Calculated properties

formula; case; theory; remark; shortest pseudocubic lattice parameter [Å]; second-longest pseudocubic lattice parameter [Å]; largest of the three pseudocubic cell lengths [Å]
tetragonal (P42/nmc) ZrO2 with Er on 6.25% of the cation sites and compensating vacancies on 1.56% of the O sites; clamped to the polar phase's (001) plane at 0% biaxial strain, in its own lowest orientation, one quasi-random Zr30Er2O63 cell; r2SCAN; not checked against measurements; 5.086; 5.105; 5.294
Mn-doped monoclinic HfO2 (P21/c) with Mn on 6.25% of cation sites and charge-compensating vacancies on 3.12% of O sites; 0 GPa, Hf30Mn2O62 quasirandom supercell, single configuration; HSE06; not checked against measurements; 5.135; 5.156; 5.304